Simulation summary

HSEsol+SOC gives a (100)-oriented surface of NbAu intermetallic [Cmme, no. 67] (5.4 Å film) a work function of 4.3 eV.
r2SCAN+D3(BJ) gives a 2D slab of SbS2 [C2/m, no. 12] (4 layers) an electron affinity of 3.7 eV.
vdW-DF-cx gives Ni4SrSbAs2 [P4/mmm, no. 123] a density of states within about 0.4 eV of the Fermi level of 0.778 states/eV per atom.
DFT-LDA gives neutral V_{Mg} in Mg2YAg intermetallic [Cmcm, no. 63] (32-atom cell) a density of states within about 0.4 eV of the Fermi level of 0.657 states/eV per atom.
DFT-LDA predicts that Ga2In2S3Se3 [Cm, no. 8] has a calculated widest gap near the Fermi level of 0.220 eV and a calculated gap between filled and empty levels of 0.220 eV.
DFT-LDA predicts that Co11PbSi4 (cobalt lead silicide) [Pm-3m, no. 221] has a volume of 11 Å³/atom.
DFT (PBEsol) predicts that a (010)-oriented surface of TaRhP (tantalum rhodium phosphide) [Pnma, no. 62] (7.5 Å film) has a density of states within about 0.2 eV of the Fermi level of 0.717 states/eV per atom.
DFT (r2SCAN) gives Rh_{Co} (site 1 of 2) in Sc4FeCo3 intermetallic [I4/mmm, no. 139] (1 in 12) a lattice constant a of 4.393 Å, a lattice constant c of 12.41 Å, a mean distance from the doped site to its 8 nearest neighbours of 2.710 Å and a change in volume per atom of 0.821 %.